DFT results

HSE predicts that CrWO6 [P4mm, tetragonal] (remark: doubtful: the gap is so narrow that the bands may be crossed or inverted) has a computed direct band gap of 0.137 eV.
HSE06@PBE predicts that wurtzite lithium bromide has a computed direct band gap of 6.071 eV. Experimentally, LiBr (Fm-3m) has a band gap of 7.9 eV.
r²SCAN predicts that Th2CeO6 [Immm] (+1.6% uniaxial strain along [001], other dimensions held) has a computed direct band gap of 2.088 eV.
GW (G0W0@PBE) predicts that cubic barium stannate has a computed direct band gap of 2.483 eV. When BaSnO3 (Pm-3m) is measured, the smallest direct gap is 3.5 eV (single crystal, onset of direct absorption, approximate, ellipsometry).